First-principles data

Q: What does PBEsol give for the (10-10) face of NiPtBi<sub>2</sub> intermetallic in No. 164 (d<sub>slab</sub> = 11.1 Å)?
A: The work function Φ is 4.18 eV.

Task: estimate the PBEsol result for Cs<sub>4</sub>Cu<sub>3</sub>AgO<sub>4</sub> (cesium copper silver oxide) in No. 42.
Answer: V/N 24.3 Å³ per atom

Task: estimate the PET-MAD-S 1.6 (machine-learned potential) result for a neutral vacancy on the selenium sublattice (8-fold site) in CsCu<sub>4</sub>Se<sub>3</sub> (cesium copper selenide) in No. 123 (32-atom host supercell, chemical potentials taken from the elemental phases).
Answer: formation energy E<sub>f</sub> 1.51 eV

Q: What does PBEsol give for the (110) face of Mn<sub>2</sub>RuSn intermetallic in No. 216 (d<sub>slab</sub> = 6.4 Å)?
A: The specific surface energy is 2.02 J/m2.

Q: What does PET-OMat-S (machine-learned potential) give for Cd substituting for Al (10-fold site) in LaAl in Cmcm (1 in 16)?
A: The energy of substitution is 0.36 eV.

Q: What does r2SCAN give for NiAgS<sub>4</sub> (nickel silver sulfide) in No. 13?
A: The a-axis length is 7.716 Å, the unit cell dimension b is 3.980 Å and the cell length c is 8.436 Å.

Task: estimate the HSE06 result for a slab model of the (100) surface of Co<sub>3</sub>Pt<sub>4</sub>Ni<sub>2</sub> intermetallic (≈8-Å-thick layer, indices in the ordered crystal's lattice basis).
Answer: net magnetization 1.13 μ_B/atom

Task: estimate the HSE06 result for the (110) face of WCo<sub>3</sub>Al<sub>2</sub> intermetallic in No. 123 (d<sub>slab</sub> = 3.9 Å).
Answer: calculated electronic band gap 0.00 eV

Q: What does LDA give for YZnGe (yttrium zinc germanide) in No. 194?
A: The density of electronic states g(E) within roughly 0.4 eV on either side of the Fermi level is 0.257 states/eV per atom.

Task: estimate the optB88-vdW result for SnGe<sub>3</sub> (tin germanide) in No. 63.
Answer: density of electronic states g(E) within roughly 0.2 eV on either side of the Fermi level 0.056 states/eV per atom

Q: What does PBEsol+D3(BJ) give for S substituting for Cl in LuH2O2Cl in Pnma (1 in 8) (remark: doubtful: it includes the strain energy of another functional's geometry)?
A: The energy of substitution is 3.07 eV.

Q: What does PBEsol give for HfMn<sub>2</sub>Al<sub>4</sub> intermetallic in No. 139?
A: The density of electronic states g(E) within roughly 0.4 eV on either side of the Fermi level is 0.689 states/eV per atom, the DOS spin polarization near E<sub>F</sub> is 10.93 %, the largest atomic spin magnetic moment is 2.167 μ_B, the magnetocrystalline anisotropy per atom (positive favours an easy axis over an easy plane) is 0.056 meV per atom, the magnetocrystalline anisotropy constant K (K > 0 for an easy axis) is 0.609 MJ/m³ and the orbital moment m<sub>orb</sub> of the most strongly magnetic element is 0.047 μ_B.

Task: estimate the PBEsol result for Tl substituting for Ga (site 2 of 5) in ZnIn4Ga5 in P1 (1 in 15).
Answer: energy of substitution 0.21 eV

Q: What does r²SCAN+SOC give for the (11-20) face of In<sub>4</sub>GaTe<sub>3</sub>Se<sub>2</sub> in No. 166 (d<sub>slab</sub> = 8.4 Å) (remark: doubtful: it includes the strain energy of another functional's geometry)?
A: The specific surface energy is 0.21 J/m2.

Task: estimate the PET-OMat-S (machine-learned potential) result for cobalt-site rhodium in ThCoSb (thorium cobalt antimonide) in No. 216 (1/8 substitution).
Answer: energy of substitution -0.90 eV

Task: estimate the HSE06+D3(BJ) result for Ta<sub>5</sub>CdSe<sub>12</sub> (tantalum cadmium selenide) in No. 143 (near pair) (remark: doubtful: it includes the strain energy of another functional's geometry).
Answer: pair interaction energy E<sub>int</sub> (negative values indicate attraction) -0.175 eV